[r²SCAN on r²SCAN+rVV10 geometries] borophosphosilicate glass with three B and two P to 14 Si (modelled as Si28B6P4O75), reaction P=O + HCl → P(Cl)-OH of one molecule with one P=O bond, mean over 2 typical bonds (remark: barely checked against measurements; the glass is a bond-switching model; probably about 0.2 eV too low, to judge by coupled cluster on molecules; many such bonds gave no path; the molecule may have easier ways to react; at some sites it includes a lasting rearrangement of the glass): transition-state energy relative to the gas-phase molecule and pristine glass = 1.13 eV
[RPBE on r²SCAN+rVV10 geometries] isolated V atom on a suspended pristine 1T-PtS2 monolayer (remark: the same calculation in r2SCAN+rVV10 missed its lab check; at its deepest site the atom has taken the place of one Pt, which it pushed off): Eb at the lowest-energy site, relative to the free atom (positive = bound) = 4.44 eV
[PBEsol on r²SCAN geometries] V2N (space group P-31m), Pd migration by the vacancy mechanism, on V's site, paired with a vacancy of V, rich limits set by the pure elements or spontaneous vacancies, ignoring other compounds (remark: the same calculation in r2SCAN missed its lab check; diffusion in real samples may be far faster): V-rich activation energy for diffusion via equilibrium vacancies = 5.37 eV, N-rich activation energy for diffusion via equilibrium vacancies = 3.69 eV
[r²SCAN+rVV10] zinc blende Al0.75Sc0.25N with Ca on 2.08% of the cation sites and O on 2.08% of the anion sites, stress-free, one quasi-random Al35Sc12CaN47O cell (remark: not checked against measurements): unit-cell dimension a = 4.505 Å
[r²SCAN+rVV10] single W adatom on Al(111) with Ag in a quarter of its top layer (remark: this method missed its lab check on metal adatoms; a lower site may have been missed; the adatom is metastable, as it's lower once it enters or rearranges the surface; functionals disagree on its spin; the added element's arrangement is assumed): adsorption energy relative to the free atom (negative = bound) = -3.367 eV
[r2SCAN] Ga3≡N• dangling bond near the Al2SiO5/GaN(0001) interface, 1.1 Å into the GaN from interface 2, the N face, (000-1), of GaN against Al2SiO5, total charge 0, reaction: N-H + H′2 → N-H′ + HH′ (remark: one path at one site in one model; only H's modes are counted; not checked against measurements): ΔE_ZPE‡ (forward, H) = -0.110 eV, zero-point energy contribution to the forward reaction barrier for deuterium = -0.078 eV, change in reverse barrier height due to zero-point energy, H case = -0.110 eV, ZPE(transition state) − ZPE(final state) for deuterium = -0.078 eV, ZPE correction to the reaction energy (H) = 0.000 eV, ZPE(final state) − ZPE(initial state), D isotope = 0.000 eV
[ωB97X-D3(BJ)] gas-phase proton-transfer ligand exchange between AlH(CH3)2 and HN(CH3)2 forming AlH(N(CH3)2)(CH3) + CH4: length of the first reactant's aluminum–carbon bond undergoing reaction = 1.95 Å, Mayer bond order in reactant 1 of the Al–C bond involved in the reaction = 1.06, Al Hirshfeld charge (first reactant) = 0.55 e, d(H–N) of the reacting bond in the second reactant = 1.01 Å, H–N Mayer bond order in the second reactant (reacting bond) = 0.98
[r2SCAN] nickel monosilicide (space group Pnma, No. 62), freestanding nanowire (growth direction [001], diameter 1.51 nm), periodic Ni42Si42 cell of 84 atoms, current parallel to the wire at 300 K, weighted by atomic-sphere projections (remark: partly reconstructed from the ideal cut): proportion of the total ballistic conductance G_bal on atoms with reduced coordination = 58.0 %
[r2SCAN] Bi solute atom at the Σ9 (221) symmetric tilt grain boundary about the [1-10] axis in body-centred cubic Mo, one segregated atom for every 0.89 nm² of boundary (remark: not checked against measurements): FS segregation energy with the solute staying at the site exposed by cleavage, substitutional site in bulk Mo as zero (negative = bound) = -3.88 eV
[r2SCAN] amorphous mixed oxide of indium, gallium and zinc in the atomic proportions 3:1:2, In atom (bonded to 6 O; 3.96 Å from the defect) at interstitial H (charge -1; as a hydroxyl; nearest metals Ga at 2.4 Å, Ga at 2.5 Å, In at 2.6 Å, In at 2.7 Å and Zn at 3.2 Å) (remark: not checked against measurements; a learned potential made the glass; it may ionize in a larger cell; metals trap two of the electrons, and in HSE06 such forms are almost never as stable as charge +1; without the cell's charged background, about 0.2 eV higher per unit of positive charge; with the core hole its sign may differ): In 1s BE shift (initial state only) vs. mean In BE of the defect-free film = 0.12 eV, initial-state ΔBE(In 1s) vs. the same atom without the defect = 0.00 eV
[optB88-vdW//rev-vdW-DF2] reaction CO* → C* + O* on Si-terminated NbSi2(10-12) precovered with 11.7 O per nm², 1.53 nm² surface supercell (remark: not checked against measurements; the surface itself rearranges; the layer rearranges into a higher form than its reference, and a lower one may exist; the layer has a lower arrangement that the search missed; may include a further rebuilding of the surface): reaction energy at infinite separation of the adsorbed species = -0.99 eV
[HSE06+D3(BJ)] S vacancy with added F near the interface of h-BN on monolayer MoS2, distance to interface 1 = 1.5 Å, in 1L-MoS2 (remark: one site in one model): total spin magnetic moment (q = -1) = 0.00 Bohr magnetons, F–Mo bond length, the shortest bond of the F atom, in charge state -1 = 2.129 Å, q_IAO(F), charge state -1 = -0.53 e
[r²SCAN-D4//ωB97X-D3(BJ)] post-reaction complex of the ligand exchange PtCl2(CO)2 + In(CH3)3 → Pt(CH3)Cl(CO)2 + In(CH3)2Cl in the gas phase, singlet spin state (remark: not checked against measurements): enthalpy change from the free reactants at 298 K = -158.9 kJ mol⁻¹
[HSE06-D3(BJ)//r²SCAN+rVV10] 2×1-reconstructed Si0.5Ge0.5(100) surface, one F per dimer atom, etch step F(g) → F (on the site's own Ge), with the surface's Ge-F parted, and Si-F formed (the first reaction of F• near the Ge-Si back bond of (*Si)GeF3; once the site has reacted with 2 F2), site with one Ge atom initially bonded to three F (1.70, 1.74, 1.75 Å) and one Si (2.38 Å), 1.22 nm² surface cell (remark: not checked against measurements; its electronic state is in doubt; one random arrangement of the alloy): ΔE from the separated reactants to the product = -3.28 eV
[LC-ωPBE-D3(BJ)/SMD//B3LYP-D4 with no outer waters] the aqueous conversion of [Nb(C6H4O2)(C6H5O2)(OH)2(H2O)] (distorted octahedral, singlet, ligand bound by 3 phenolic O, protonated at phenolic O) to [NbO(C6H5O2)2(OH)(H2O)] (octahedral, singlet, ligand bound by 2 phenolic O and 1 phenolic OH, protonated at coordinated phenolic O and phenolic O), balanced by liquid water; ligand, in any protonation state: catecholate (remark: not checked against measurements): ΔG° at 25 °C = 3.2 kJ mol⁻¹
[optB86b-vdW on r²SCAN geometries] Ta4N3 (space group I4/mmm), Cu migration by the interstitial mechanism, vacancy-ordered rock-salt structure (remark: not checked against measurements; a lower path may be missing): in-plane migration barrier, (001) plane = 4.26 eV, upper bound on the migration barrier for three-dimensional diffusion = 4.61 eV, dissolution energy of Cu at the rate-limiting saddle point (reference: bulk copper) = 7.44 eV
[PBEsol ΔSCF on r²SCAN+rVV10 geometries] amorphous Al2O3 with 7.2 F per nm², C atom (bonded to H, 2 C and Pt, and to Al of the surface) of intact adsorbed Pt(MeCp)Me3, coverage 0.90 per nm² (remark: not checked against measurements; one small patch, and a learned potential made the glass; the surface is metastable, as it has a lower form): core-level C 1s binding-energy shift (relative to C bonded to H, 2 C and Pt in gaseous Pt(MeCp)Me3, 1.43, 1.43 and 2.33 Å from its heavy neighbours) = 0.75 eV
[r²SCAN+rVV10] wurtzite ZnO with Ca on 25% of the cation sites, (0001) film at +2% biaxial strain, one quasi-random Zn36Ca12O48 cell, lowest unconstrained path found for polarization reversal in 48 formula units: volume per cation at the transition state = 25.79 Å³, c/a ratio in the transition-state geometry = 1.466, calculated band-gap energy (at the transition state) = 1.91 eV
[binary-encounter-Bethe (BEB) theory on G0W0 levels//ωB97X-D3(BJ)] gaseous SbCl2(NMe2), name: dichloro(dimethylamido)antimony (remark: not checked against measurements): position of the maximum in the electron ionisation cross-section = 68 eV
[r2SCAN] low-density a-InGaZnO4 (ρ = 4.75 g/cm³), O atom (bonded to 1 In, 1 Ga and 1 Zn; 3.16 Å from the defect) at an O vacancy (charge 0; the missing O was bonded to 2 In and 1 Ga; nearest metals In at 1.5 Å, Ga at 1.7 Å, Zn at 2.5 Å, In at 2.7 Å and Ga at 3.0 Å) (remark: such values missed their lab check; a learned potential made the glass; includes a lasting rearrangement of the glass): ¹⁷O quadrupole coupling C_Q (eQV_zz/h) = 3.39 MHz, η (EFG) = 0.75
[r²SCAN on HSE06 geometries] 4H-carborundum, cadmium-on-silicon substitution, 4H polytype, charge 0, spin 1, on the hexagonal site of Si, about Cs symmetry, nucleus: Si with 4 C at 1.86 to 1.89 Å, 1.86 Å from the atom with the most spin: net spin within the atom's Voronoi cell = 0.007 electrons
[r²SCAN+rVV10] adsorbate-free rutile SnO2(110), etch step *OH + *OH → *O + H2O(g) (H2O forming from OH and a neighbouring OH; once the site has reacted with 2 HCl), 1.29 nm² supercell (remark: sensitive to the slab's thickness; charges from the smooth valence density): AIM atomic charge of the reacting H at the TS geometry = 0.63 e
[r²SCAN+rVV10] Hf0.5Zr0.5O2:Ag (Pca2₁, 6.25% cation-site substitution, 4.69% of O sites vacant for charge balance), σ = 0, Hf15Zr15Ag2O61 SQS (one configuration), lowest path found for P reversal of 32 f.u., no constraint on the path (remark: not checked against measurements; its saddle is one of uniform reversal): activation barrier for ferroelectric switching = 15.6 meV per formula unit
[transition-state theory with Eckart tunneling on PBE0-D3(BJ)//ωB97X-D3(BJ)] bimolecular oxidative-addition reaction between Pt(CH2CHCH2)2(g) and CH3CH2I(g) producing Pt(CH2CHCH2)2(C2H5)I(g) (remark: the same calculation in ωB97M-V missed its lab check on rates; may be far slower at low pressure; backside and radical paths weren't searched): log10(k∞/cm³ molecule⁻¹ s⁻¹) at 100 °C = -31.7, log10(k∞/cm³ molecule⁻¹ s⁻¹) at 200 °C = -28.0, log10(k∞/cm³ molecule⁻¹ s⁻¹) at 300 °C = -25.6, log10(k∞/cm³ molecule⁻¹ s⁻¹) at 400 °C = -24.0